Calculated properties

Task: estimate the HSE06 result for NbSr₂O₄ in I4/mmm (at 20 GPa) (remark: without LO-TO splitting).
Answer: highest Γ-point phonon frequency 775 cm⁻¹